{"formula": "NiAs-type IrSb", "xc": "DFT (r2SCAN)", "phonon energy below which half of the resistivity at 77 K lies [meV]": 6.7}
{"formula": "Li8Pb3", "sg": "R-3m", "xc": "PBEsol with spin–orbit coupling", "phonon energy below which half of the resistivity at 77 K lies [meV]": 6.1}
{"formula": "Nb3S4", "sg": "P63/m, #176", "xc": "DFT (r2SCAN)", "phonon energy below which half of the resistivity at 77 K lies [meV]": 14}
{"formula": "half-Heusler HfRuSb", "xc": "PBEsol with spin–orbit coupling", "phonon energy below which half of the resistivity at 77 K lies [meV]": 11}
{"formula": "Ti4PdZn", "sg": "P4/mmm, #123", "xc": "DFT (r2SCAN)", "phonon energy below which half of the resistivity at 77 K lies [meV]": 12}
{"formula": "Y5P4S", "sg": "I4/m", "xc": "DFT (r2SCAN)", "phonon energy below which half of the resistivity at 77 K lies [meV]": 18}
{"formula": "YHg3", "sg": "P63/mmc, #194", "xc": "PBEsol with spin–orbit coupling", "phonon energy below which half of the resistivity at 77 K lies [meV]": 6.0}
{"formula": "LaPd", "sg": "Cmcm, #63", "xc": "DFT (r2SCAN)", "phonon energy below which half of the resistivity at 77 K lies [meV]": 8.0}
{"formula": "TaRh2Zn", "sg": "I4/mmm", "xc": "PBEsol with spin–orbit coupling", "phonon energy below which half of the resistivity at 77 K lies [meV]": 12}
{"formula": "L12 Pt3Zn", "sg": "Pm-3m", "xc": "PBEsol with spin–orbit coupling", "phonon energy below which half of the resistivity at 77 K lies [meV]": 11}
{"formula": "BaSc2Sb2O", "sg": "P4/mmm", "xc": "PBEsol with spin–orbit coupling", "phonon energy below which half of the resistivity at 77 K lies [meV]": 13}
{"formula": "SnNbS2", "sg": "P63/mmc, #194", "xc": "DFT (r2SCAN)", "phonon energy below which half of the resistivity at 77 K lies [meV]": 7.8}